DFT (r2SCAN) predicts that cubic NbAl10 in Fd-3m, No. 227 has a mean Bader basin volume (Nb) of 25.6 Å³ and a mean Bader basin volume (Al) of 16.9 Å³. DFT (r2SCAN) gives Ta2NbGe in Cmcm a mean Bader basin volume (Ta) of 17.6 Å³, a mean Bader basin volume (Nb) of 16.6 Å³ and a mean Bader basin volume (Ge) of 18.1 Å³. r²SCAN+U predicts that triclinic NaLi2NpBr8 in P-1, No. 2 has a mean Bader basin volume (Na) of 10.2 Å³, a mean Bader basin volume (Li) of 4.0 Å³, a mean Bader basin volume (Np) of 18.7 Å³ and a mean Bader basin volume (Br) of 42.2 Å³. DFT (r2SCAN) predicts that cubic Pt6In2H in Fm-3m, No. 225 has a mean Bader basin volume (Pt) of 17.3 Å³, a mean Bader basin volume (In) of 13.1 Å³ and a mean Bader basin volume (H) of 2.3 Å³. DFT (r2SCAN) predicts that LiPtRhO4 in Imma has a mean Bader basin volume (Li) of 3.5 Å³, a mean Bader basin volume (Pt) of 12.7 Å³, a mean Bader basin volume (Rh) of 11.9 Å³ and a mean Bader basin volume (O) of 12.8 Å³. DFT (r2SCAN) predicts that Ca2ZrSi4O12 in P21/m has a mean Bader basin volume (Ca) of 12.5 Å³, a mean Bader basin volume (Zr) of 10.0 Å³, a mean Bader basin volume (Si) of 2.8 Å³ and a mean Bader basin volume (O) of 17.1 Å³. r²SCAN+U gives orthorhombic BaLaCoO4 in P2_12_12_1, No. 19 a mean Bader basin volume (Ba) of 23.3 Å³, a mean Bader basin volume (La) of 17.6 Å³, a mean Bader basin volume (Co) of 9.3 Å³ and a mean Bader basin volume (O) of 14.0 Å³. DFT (r2SCAN) gives Pd21Ge8 in I41/a a mean Bader basin volume (Pd) of 15.9 Å³ and a mean Bader basin volume (Ge) of 12.6 Å³. r²SCAN+rVV10 predicts that orthorhombic LuTe3 in Cmcm, No. 63 has a mean Bader basin volume (Lu) of 15.7 Å³ and a mean Bader basin volume (Te) of 33.5 Å³. r²SCAN+rVV10 predicts that cubic TlAg3MnSe4 in P-43m, No. 215 has a mean Bader basin volume (Tl) of 33.4 Å³, a mean Bader basin volume (Ag) of 23.7 Å³, a mean Bader basin volume (Mn) of 12.6 Å³ and a mean Bader basin volume (Se) of 31.6 Å³. DFT (r2SCAN) gives orthorhombic HfNbGe in Pnma, No. 62 a mean Bader basin volume (Hf) of 15.6 Å³, a mean Bader basin volume (Nb) of 17.7 Å³ and a mean Bader basin volume (Ge) of 21.3 Å³. DFT (r2SCAN) predicts that tetragonal HfRhCuZn in I-4m2, No. 119 has a mean Bader basin volume (Hf) of 13.0 Å³, a mean Bader basin volume (Rh) of 19.3 Å³, a mean Bader basin volume (Cu) of 13.8 Å³ and a mean Bader basin volume (Zn) of 13.2 Å³.